DFT results

Q: What does DFT-r2SCAN give for BiEr2Te (R-3m, No. 166) (external pressure of 4.5 GPa)?
A: The magnetic moment per atom is 1.35 μB per atom.

As measured, MnAlGe (P4/nmm) has a saturation moment per atom of 0.567 μB (Cu2Sb type).
Q: What does DFT (LDA) give for Cu2Sb-type manganese aluminum germanide?
A: The magnetic moment per atom is 0.64 μB per atom.

Task: estimate the LDA+U result for TlFeB2O6 (R-3) (on the lattice of InFeB2O6).
Answer: magnetic moment per atom 0.50 μB per atom

Task: estimate the DFT-PBEsol result for Mg2CuAs2O8 (P-1, No. 2).
Answer: magnetic moment per atom 0.08 μB per atom

Q: What does DFT-PBEsol give for Cu2PdFe (P4mm, No. 99) (uniaxial [100] strain of +2%, laterally clamped)?
A: The magnetic moment per atom is 0.74 μB per atom.

Q: What does DFT-HSE06 give for Gd2Mn2Si5Ge (Amm2)?
A: The magnetic moment per atom is 1.93 μB per atom.

Q: What does WC give for VMgO2 (C2/m, No. 12) (uniaxial [100] strain of +2%, laterally clamped)?
A: The magnetic moment per atom is 0.00 μB per atom.

Task: estimate the DFT-r2SCAN result for CdMnIn2F6 (Fm-3m, No. 225) (in the In2MnZnF6 lattice).
Answer: magnetic moment per atom 0.50 μB per atom

Q: What does PBEsol+SOC give for Sn2CoI6 (C2/m, No. 12) (in the CoPb2I6 lattice)?
A: The magnetic moment per atom is 0.33 μB per atom.

Task: estimate the DFT-HSE06 result for CrHfAs2 (P-3m1) (+2% biaxial strain in the (0001) plane).
Answer: magnetic moment per atom 0.00 μB per atom

Task: estimate the DFT-r2SCAN result for BiNiLa (P63/mmc, No. 194) (in the LaNiSb lattice).
Answer: magnetic moment per atom 0.00 μB per atom

Task: estimate the r2SCAN+rVV10 result for Co4NiTa (F-43m, No. 216).
Answer: magnetic moment per atom 1.03 μB per atom

Task: estimate the DFT-r2SCAN result for Ga4Mn (Im-3m, No. 229) (ε_biax = +1% in the (001) plane).
Answer: magnetic moment per atom 0.00 μB per atom

Q: What does RS-DDH give for RbFeF6 (R-3m) (on the lattice of RbRuF6)?
A: The magnetic moment per atom is 0.38 μB per atom.

Task: estimate the DFT-PBEsol result for PbFe3 (P63/mmc, No. 194).
Answer: magnetic moment per atom 1.77 μB per atom

Task: estimate the r2SCAN+rVV10 result for stannite copper manganese tin selenide (ε_biax = +1% in the (001) plane).
Answer: magnetic moment per atom 0.62 μB per atom

Q: What does DFT-HSE06 give for IrCoHf2Zr2Si4 (C222, No. 21)?
A: The magnetic moment per atom is 0.19 μB per atom.

Q: What does PBEsol+SOC give for NiIrMnTa (Pmmm, No. 47)?
A: The magnetic moment per atom is 0.62 μB per atom.

Task: estimate the DFT-r2SCAN result for AuIr5Cr2 (I4/mmm, No. 139).
Answer: magnetic moment per atom 0.48 μB per atom

Q: What does PBEsol+SOC give for Rh4FeGe3 (P4/mmm, No. 123)?
A: The magnetic moment per atom is 0.46 μB per atom.

Task: estimate the DFT-PBEsol result for CuNi3Mn2 (P4/mmm, No. 123) (in the Mn2Pd3Cu lattice).
Answer: magnetic moment per atom 0.00 μB per atom

Task: estimate the DFT (LDA) result for GaFeRhCo (Pmmm, No. 47).
Answer: magnetic moment per atom 1.05 μB per atom

Q: What does HISS give for TiCu2Pd (P4/mmm)?
A: The magnetic moment per atom is 0.48 μB per atom.

Task: estimate the DFT-HSE06 result for GdKTe2 (R-3m, No. 166) (under uniaxial strain of +0.8% in the [0001] direction).
Answer: magnetic moment per atom 1.75 μB per atom